With r2SCAN+rVV10//rev-vdW-DF2, we obtain for the surface reaction Me-amd(ads) + NH3(ads) → HMe-amd(ads) + NH2(ads) on Ru(10-11) (HMe-amd: N,N'-dimethylacetamidine, Me-amd: N,N'-dimethylacetamidinate) (remark: the same calculation in rev-vdW-DF2 missed its lab check; the barrier may be too low, as DFT didn't follow the whole path) an activation barrier from reactants adsorbed at infinite separation of 1.00 eV.